Q: What does MACE-MPA-0 (machine-learned potential) give for Si substituting for C in Ti4GaAlC2 (P-6m2) (1 in 8)?
A: The substitution energy E_sub is 3.51 eV.

Task: estimate the PET-MAD-S 1.6 (machine-learned potential) result for W at the Ta position (W_Ta) in ordered Ta0.2Nb0.8N (No. 187) (1 out of 4).
Answer: substitution energy E_sub 2.10 eV

Q: What does SevenNet-l3i5 (machine-learned potential) give for Ge at the Si position (Ge_Si) (14-fold site) in TiTaSi4 (No. 22) (1 out of 24)?
A: The substitution energy E_sub is 0.29 eV.

Q: What does PET-OMat-S (machine-learned potential) give for Al at the In position (Al_In) (5-fold site) in In2S3 (indium sulphide) (No. 169) (1 out of 12)?
A: The substitution energy E_sub is -1.07 eV.